DFT results

We ran r2SCAN meta-GGA on the (001) facet of Mo3NiPt2 (space group P21/m) (spin polarization neglected) and found that its surface energy per unit area is 2.4 J m-2. We ran r2SCAN meta-GGA on the (10-12) facet of Ho2ScHfRe6Ir2 (space group P3m1) and found that its surface energy per unit area is 2.6 J m-2. We ran r2SCAN meta-GGA on the (11-20) facet of MgTi6Ru7 (space group R-3) and found that its surface energy per unit area is 2.7 J m-2. When the (112) surface of Ta3NbNi2 (space group Cmmm) (no spin) is calculated with r2SCAN meta-GGA, the surface energy per unit area is 2.8 J m-2. We ran r2SCAN meta-GGA on the (213) facet of PtZn3 (space group I4/mmm) and found that its surface energy per unit area is 1.3 J m-2. We ran r2SCAN meta-GGA on the (20-21) facet of Al3SbTe6 (space group P-31c) and found that its surface energy per unit area is 0.2 J m-2. When the (001) facet of NiPd3Pt2 (space group P4/mmm) is calculated with r2SCAN meta-GGA, the surface energy per unit area is 1.7 J m-2. When the (101) facet of ferrous nitrate (space group P21/c) is calculated with r²SCAN+U+rVV10, the surface energy per unit area is 0.5 J m-2.